Calculated properties

crystal & symmetry & theory & result \\
\hline
YbIr2Si2 & I4/mmm & r²SCAN & density 12.47 g/cc; crystal binding energy relative to isolated atoms 6.23 eV atom⁻¹; DOS at the Fermi level 0.615 per eV per atom \\
orthorhombic Ge3 S2 Se1 & Cmc2$_1$ & r²SCAN & density 4.24 g/cc; energy above the convex hull of competing phases 50 meV/atom; crystal binding energy relative to isolated atoms 3.58 eV atom⁻¹ \\
TbAs & Fm-3m & r²SCAN & density 7.83 g/cc; energy above the convex hull of competing phases -292 meV/atom; DOS at the Fermi level 0.08 per eV per atom \\
cubic C1 Ru3 Sn1 & Pm$\bar{3}$m & r²SCAN & density 10.72 g/cc; energy above the convex hull of competing phases 104 meV/atom; crystal binding energy relative to isolated atoms 5.90 eV atom⁻¹; DOS at the Fermi level 0.26 per eV per atom \\